Calculated properties

## PdNiZnIn [F-43m], (110) surface, 4.3 Å film
DFT (r2SCAN) results
electronic density of states near the Fermi level (within about 0.2 eV): 0.496 states/eV per atom

## (101)-oriented Sn3Y4La2O2 surface [#139], 9.1 Å film
DFT-PBEsol results
surface energy per unit area: 1.04 J/m^2

## (110)-oriented Y2CaSe4 surface [#74], 14.5 Å film
DFT (r2SCAN) results
surface energy per unit area: 0.44 J/m^2

## CuPd5As [#123], Al-for-As substitution (AlAs), 1 in 4
hybrid DFT (HSE06) results
ΔE_sub: -0.45 eV

## orthorhombic Ba2SiO4 [#62], Ge-for-Si substitution (GeSi), 1 in 4
r²SCAN+rVV10 results
ΔE_sub: 3.89 eV

## ordered Zr0.6Ti0.4S2 [#2], N-for-S substitution (NS) (site 3 of 5), 1 in 20
DFT (LDA) results
calculated largest spacing between adjacent energy levels near the Fermi level: 0.276 eV
calculated E_gap (HOMO-LUMO): 0.000 eV

## IrGe2 [C2/m], neutral Ir-on-Ge antisite (5-fold site), 36-atom cell
DFT (r2SCAN) results
electronic density of states near the Fermi level (within about 0.4 eV): 0.393 states/eV per atom

## (110)-oriented ordered Ga0.2Al0.8N surface [#87], 4.6 Å film
r²SCAN+D4 results
electron affinity χ: 3.41 eV

## (001)-oriented Ru2Ta surface [#141], 6.0 Å film
hybrid DFT (HSE06) results
remark: doubtful: it includes the strain energy of another functional's geometry
surface energy per unit area: 2.93 J/m^2

## ScZr3O [Pm-3m], Bi substituting for Sc, 1 in 8
r²SCAN-L results
remark: doubtful: it includes the strain energy of another functional's geometry
ΔE_sub: 0.29 eV

## V3Ta3SiGe2 [#189]
SevenNet-l3i5 (machine-learned potential) results
volume per atom: 15.1 Å^3/atom

## alpha-NiMoO4 [C2/m], Nb substituting for Mo (site 1 of 2), 1 in 4
vdW-DF2 results
cell spin magnetic moment: 7 μ_B
largest local magnetic moment (spin contribution): 1.516 μ_B

## MgCuP [F-43m], (110) surface, 6.1 Å film
DFT (r2SCAN) results
surface energy per unit area: 0.88 J/m^2

## MnGe2 [Fmmm]
DFT-PBEsol results
volume per atom: 13.4 Å^3/atom

## (001)-oriented Au6RuHf2 surface [#12], 18.5 Å film
r²SCAN+SOC results
remark: doubtful: it includes the strain energy of another functional's geometry
surface energy per unit area: 1.54 J/m^2

## Pd8AuSn6 [R-3], (0001) surface, 10.9 Å film
HSE12s results
calculated E_gap: 0.00 eV

## HfScN [#156], neutral missing Sc atom (VSc), 27-atom cell
optB88-vdW results
electronic density of states near the Fermi level (within about 0.4 eV): 0.724 states/eV per atom

## (010)-oriented ZrCu2Na2S4 surface [#12], 5.5 Å film
HSE12s results
ionization energy: 4.49 eV

## (11-20)-oriented PbCdEu surface [#186], 10.0 Å film
HSEsol results
remark: doubtful
electronic density of states near the Fermi level (within about 0.2 eV): 0.164 states/eV per atom

## ordered In0.4Al0.6P [#5]
DFT (r2SCAN) results
cell parameter a: 12.59 Å
b-axis length: 5.646 Å
lattice parameter c: 8.902 Å

## Co4B6O13 [#217], Bi-for-Co substitution (BiCo), 1 in 8
PBEsol+SOC results
remark: not the ground state
cell spin magnetic moment: 20 μ_B
largest local magnetic moment (spin contribution): 2.550 μ_B
maximum absolute m_orb over all atomic sites: 0.225 μ_B

## SbSeCl, I substituting for Se in a sheet, 1 in 10
PET-OMat-S (machine-learned potential) results
ΔE_sub: 0.15 eV

## (001)-oriented ScY4As5 surface [#87], 8.5 Å film
DFT-PBEsol results
calculated E_gap: 0.00 eV

## AlCoTi [#63]
optB86b-vdW results
calculated E_gap: 0.00 eV

## SrPb2Te3 [P-3m1]
DFT-PBEsol results
elastic stiffness coefficient c13: 32.91 GPa
elastic stiffness coefficient c33: 60.63 GPa
elastic stiffness coefficient c44: 38.31 GPa
isotropic Poisson ratio (VRH): 0.262
v_L (polycrystal): 3.201 km s⁻¹
polycrystalline shear wave velocity: 1.818 km s⁻¹

## (0001)-oriented Sc3S2 surface [#167], 11.7 Å film
DFT (LDA) results
electronic density of states near the Fermi level (within about 0.2 eV): 1.006 states/eV per atom

## SnMnAgSe4 [#74], Pb-for-Ag substitution (PbAg), 1 in 4
DFT (r2SCAN) results
electronic density of states near the Fermi level (within about 0.4 eV): 0.273 states/eV per atom
spin polarization P close to the Fermi level: 55.39 %
cell spin magnetic moment: 16.86 μ_B
largest local magnetic moment (spin contribution): 4.213 μ_B

## BaPd2Ge [R-3m]
DFT-PBEsol results
Debye temperature (elastic): 202.2 K

## (110)-oriented RhTa2Zr2 surface [#139], 7.0 Å film
hybrid DFT (HSE06) results
WF: 4.22 eV

## VMoSe3Te [Imm2]
optB88-vdW results
net magnetization: 0.15 μ_B/atom

## HfTi4C2N3 [C2/m], (001) surface, 4.8 Å film
DFT (r2SCAN) results
calculated E_gap: 0.00 eV

## Al3Ti2Hf4C3 [#15], neutral Al-on-Ti antisite defect (AlTi), 24-atom cell, from the pure elements
PET-OMAD-S (machine-learned potential) results
formation enthalpy: 1.99 eV